Task: estimate the r²SCAN+rVV10 result for the etch step (*O)2SiF2 + HCOOH(g) → (*O)SiF2(OCHO) + *OH (HCOOH breaking the Si-O back bond; once the site has reacted with 1 HF) on amorphous SiO$_2$ with a surface OH concentration of 4.1 × 10¹⁴ cm⁻² (at the Si that starts bonded to F at 1.57, F at 1.58, O at 1.60 and O at 1.61 Å, whose 1.61 Å bond breaks, 1.45 nm² cell) (remark: one patch of a glass that a learned potential made; one site of one small amorphous model; the surface is metastable, as it has a lower form; charges from the smooth valence density).
Answer: partial charge (Bader) on the reacting silicon at the transition state 3.27 e and partial charge (Bader) on the reacting hydrogen at the transition state 0.70 e